DFT results

DFT-PBEsol predicts that SrMnBi2 (I-4m2) (at 3 GPa) has a ΔV/V of -6.640 %. DFT-r2SCAN gives Bi2AgPd9 (P4/mmm, No. 123) (external pressure of 8 GPa) a ΔV/V of -4.657 %. DFT-r2SCAN predicts that InNi3 (P6_3/mmc, No. 194) (external pressure of 4 GPa) has a ΔV/V of -2.220 %. DFT-HSE06 gives MnRb2CsO4 (I-42m, No. 121) (external pressure of 1 GPa) a ΔV/V of -2.950 %. r2SCAN+rVV10 gives MoLi2Te4 (I-42m, No. 121) (external pressure of 2 GPa) a ΔV/V of -10.15 %. DFT-r2SCAN gives AgCu2Bi4 (R-3m) (at 1.5 GPa) a ΔV/V of -2.181 %. DFT-r2SCAN predicts that Ni2Pt2Co3Mn (P-4m2, No. 115) (external pressure of 12 GPa) has a ΔV/V of -4.976 %. r2SCAN+D3(BJ) gives C5H9NO3S (P1, No. 1) (external pressure of 4.5 GPa) a ΔV/V of -15.23 %. DFT-PBEsol gives NiCu (P3m1) (at 2 GPa) a ΔV/V of -1.006 %. DFT-r2SCAN predicts that Ni2PtCu4Al3 (P3m1) (at 8 GPa) has a ΔV/V of -5.136 %. HSE06+D3 gives ordered Zr0.75Ti0.25S2 (R-3m, No. 166) (external pressure of 1 GPa) a ΔV/V of -3.859 %. DFT-HSE06 gives TaBiBa2O6 (R-3, No. 148) (external pressure of 4 GPa) a ΔV/V of -2.717 %.